DFT results

Formula; Symmetry; Functional; Result
CoIn2Ti6; No. 189; DFT-r2SCAN; formation energy from the elements -0.20 eV per atom
LaMoN3; No. 6; DFT-r2SCAN; "energy above the ground-state hull 12 meV per atom; E_coh 5.87 eV per atom; density 6.81 g/cc"